{"compound": "Tl3PrNd2Se6", "space_group": "C2/m", "method": "r²SCAN+rVV10 shifted to the HSE06 gap", "refractive index at 589 nm (along b)": 3.00, "refractive index at 589 nm (along a)": 3.00, "refractive index at 589 nm (perpendicular to the ab plane)": 3.04}
{"compound": "ZrLuGe4", "space_group": "Amm2, No. 38", "method": "DFT (r2SCAN)", "absorption of a small sphere in water (400 to 700 nm) [μm²/μm³]": 13, "absorption of a small sphere in water (700 to 1350 nm) [μm²/μm³]": 4.0}
{"compound": "V2Ti2Li3O8", "space_group": "C2/m, No. 12", "method": "r²SCAN+U", "electron density of states mass [m_e]": 1.9, "effective density of conduction states at 300 K [per cm³]": 6.6e+19, "distance to the next conduction band of its spin [eV]": 0.07, "hole mass [m_e]": 3.3, "hole density of states mass [m_e]": 5.2, "effective density of valence states at 300 K [per cm³]": 3e+20}
{"compound": "Ba3Pt4Ge4", "space_group": "Immm", "method": "DFT (r2SCAN)", "resistivity times mean free path along worst axis [×10⁻¹⁶ Ω m²]": 49.6}
{"compound": "Pd3Ta4Se12", "space_group": "C2/m, No. 12", "method": "r²SCAN+rVV10", "states at the Fermi level per eV per atom of its element (Pd 4d)": 0.41, "states at the Fermi level per eV per atom of its element (Ta 5d)": 0.48, "states at the Fermi level per eV per atom of its element (Se 4p)": 0.27}
{"compound": "CeLaF6", "space_group": "Amm2, No. 38", "method": "r²SCAN+U", "magnetisation [T]": 0.11}
{"compound": "Co2PrB2C", "space_group": "I4/mmm, No. 139", "method": "DFT (r2SCAN)", "mean Bader charge (Pr) [e]": 1.70, "mean Bader charge (Co) [e]": 0.01, "mean Bader charge (B) [e]": 0.32, "mean Bader charge (C) [e]": -2.35}
{"compound": "Ta2NiF12", "space_group": "P-1, No. 2", "method": "r²SCAN+U+rVV10", "shear modulus [GPa]": 19.4, "Young's modulus [GPa]": 46.7, "Poisson ratio": 0.20, "density [g/cm³]": 5.55, "hydrostatic bulk modulus [GPa]": 24.9, "universal anisotropy index": 0.51}
{"compound": "Bi2Au2Sr", "space_group": "I4/mmm, No. 139", "method": "r²SCAN+rVV10", "reflectance (450 nm) [%]": 49, "reflectance (550 nm) [%]": 50, "reflectance (633 nm) [%]": 53, "reflectance (650 nm) [%]": 53}
{"compound": "Sn2InAgBa", "space_group": "I-4m2, No. 119", "system": "recoil-free γ-ray resonance absorption by tin-119", "method": "DFT (r2SCAN)", "isomer shift against CaSnO3 or SnO2 (Sn) [mm/s]": 1.98, "quadrupole splitting (Sn) [mm/s]": 1.04, "field gradient Vzz (Sn) [×10²¹ V/m²]": -12.2, "field gradient's asymmetry (Sn)": 0.42}
{"compound": "La2AgGa3", "space_group": "Fmmm", "method": "DFT (r2SCAN)", "remark": "metallic, and in good metals electrons carry most of the heat", "bulk over shear modulus": 2.00, "longitudinal sound speed [km/s]": 4.10, "transverse sound speed [km/s]": 2.24, "mean sound speed [km/s]": 2.50, "Debye temperature [K]": 257, "minimum lattice thermal conductivity [W/(m K)]": 0.57}
{"compound": "Ga5Zn2Ag4", "space_group": "C2/m, No. 12", "method": "DFT (r2SCAN)", "width of hyperbolic range [eV]": 0.00, "mean interband ε2 from 800 to 2500 nm": 66}
{"compound": "MoVKF6", "space_group": "P312, No. 149", "method": "r²SCAN+U", "quadrupole coupling size (V) [MHz]": 0.849, "highest NQR line (V) [MHz]": 0.182, "field gradient Vzz (Mo) [×10²¹ V/m²]": 2.01, "field gradient's asymmetry (Mo)": 0.00, "quadrupole coupling size (Mo) [MHz]": 1.07, "highest NQR line (Mo) [MHz]": 0.321}
{"compound": "hafnium sulphate", "space_group": "Pnma, No. 62", "method": "r²SCAN + spin-orbit coupling", "valence spin splitting [meV]": 0.00, "valence spin splitting coefficient α [eV Å]": 0.00, "conduction spin splitting [meV]": 0.00, "conduction spin splitting coefficient α [eV Å]": 0.00}
{"compound": "GaBa4O", "space_group": "Pmn21, No. 31", "method": "DFT (r2SCAN)", "resistivity times mean free path along worst axis [×10⁻¹⁶ Ω m²]": 83.9, "spin polarisation of current [%]": -3}
{"compound": "NbHfSrBaO6", "space_group": "F-43m, No. 216", "method": "DFT (r2SCAN)", "electrons per atom (filled shells, Ba 5p)": 5.9, "band centre from the Fermi level (filled shells, Ba 5p) [eV]": -14.25, "electrons per atom (filled shells, Hf 5d)": 1.9, "band centre from the Fermi level (filled shells, Hf 5d) [eV]": -6.34, "electrons per atom (filled shells, Nb 4d)": 2.8, "band centre from the Fermi level (filled shells, Nb 4d) [eV]": -5.92}